We ran DFT-LDA on the (11-20) surface of AgInTe2 (space group P3m1) (9.1 Å film) and found that its ionization potential (IP) is 5.34 eV. When the (110) surface of TlPS3 (space group Immm) (5.1 Å film) is calculated with r²SCAN, the ionization potential (IP) is 5.92 eV. We ran r²SCAN on BaCuCoF6(100) surface (space group C2) (8.4 Å film) and found that its ionization potential (IP) is 5.88 eV. We ran HSEsol on ScAlTa2O8(010) surface (space group Cmmm) (10.1 Å film) and found that its ionization potential (IP) is 8.08 eV. When MnPtF6(10-10) surface (space group R-3) (6.0 Å film) is calculated with r²SCAN (remark: not the ground state), the ionization potential (IP) is 8.02 eV. We ran r²SCAN on Sr2UCu2S5(010) surface (space group C2/m) (7.8 Å film) and found that its ionization potential (IP) is 4.05 eV. We ran DFT-LDA on the (100) surface of In3Ga2PSb4 (space group Imm2) (8.8 Å film) and found that its ionization potential (IP) is 4.64 eV. We ran GGA-PBEsol on In4AlAs5(100) surface (space group I-4) (9.5 Å film) and found that its ionization potential (IP) is 4.69 eV. We ran r²SCAN on the (11-20) surface of MgCdZn3Te5 (space group R3m) (4.4 Å film) and found that its ionization potential (IP) is 5.75 eV. We ran mBEEF on SrCa2N2(11-20) surface (space group P-3m1) (5.9 Å film) and found that its ionization potential (IP) is 3.01 eV. When rock-salt silver bromide(001) surface (space group Fm-3m) (14.2 Å film) is calculated with GGA-PBEsol, the ionization potential (IP) is 5.23 eV. When AgBr (Fm-3m) is measured, the ionisation energy is 6 eV (photoemission threshold). When Cd4HgS3Se2(010) surface (space group Imm2) (10.5 Å film) is calculated with TM, the ionization potential (IP) is 5.78 eV. When Cu2CoBr4(101) surface (space group I-42m) (4.9 Å film) is calculated with HSE, the ionization potential (IP) is 6.59 eV. When K2MgH4(100) surface (space group I4/mmm) (10.0 Å film) is calculated with r²SCAN, the ionization potential (IP) is 3.81 eV. We ran HSE06+D3 on a sheet of Hf2SSe3 (space group P2/m) (1 layer) and found that its ionization potential (IP) is 6.23 eV. We ran HSE on barium zincate(010) surface (space group Pna2_1) (3.7 Å film) and found that its ionization potential (IP) is 4.42 eV.